Zr4GaP in P4/mcc, No. 124 by anisotropic Eliashberg theory in r2SCAN => superconducting temperature by anisotropic Eliashberg theory in r2SCAN, with any correction for spin-orbit coupling 0.0 K
Y2ZrN3 in Immm, No. 71 by anisotropic Eliashberg theory in r2SCAN => superconducting temperature by anisotropic Eliashberg theory in r2SCAN, with any correction for spin-orbit coupling 1.0 K